r2SCAN meta-GGA predicts that a Ni$_{\mathrm{Rh}}$ center (next to 1 As, 2 Rh and 5 Sn) in Rh$_{4}$Sn$_{3}$As (space group Pm, monoclinic) (1 out of 16) has an energy of substitution of 0.55 eV. GAM predicts that Pt substituting for Ni (site 2 of 3) in Ti4RuNi3 (space group P4/mmm) (1 in 12) has an energy of substitution of -0.76 eV. r2SCAN+rVV10 gives Cr substituting for Mo in NbMoAlC (space group P63mc) (1 in 8) an energy of substitution of 0.53 eV. MACE-MPA-0+D3(BJ) (machine-learned potential) predicts that a Bi$_{\mathrm{Hf}}$ center (next to 6 Se) in Hf$_{2}$SSe$_{3}$ (space group P3m1, trigonal) (1 out of 8) has an energy of substitution of 4.08 eV. DFT-LDA gives a Si$_{\mathrm{Al}}$ center (site 1 of 4) in Ga$_{4}$Al$_{4}$N$_{7}$P (space group Pm, monoclinic) (1 out of 8) (remark: doubtful: it includes the strain energy of another functional's geometry) an energy of substitution of 1.75 eV. HSE06 hybrid DFT gives a Cd$_{\mathrm{Au}}$ center (5-fold site) in LaAu$_{3}$In$_{4}$ (space group P4/mmm, tetragonal) (1 out of 12) an energy of substitution of 0.70 eV. r2SCAN+rVV10 gives a P$_{\mathrm{As}}$ center in BaCuAs (space group I4$_{1}$md, tetragonal) (1 out of 10) an energy of substitution of 0.07 eV. GGA-PBEsol gives a Cd$_{\mathrm{Ga}}$ center (site 1 of 2) in Zn$_{3}$Ga$_{2}$Ge$_{3}$N$_{8}$ (space group Cmm2, orthorhombic) (1 out of 4) an energy of substitution of 2.89 eV.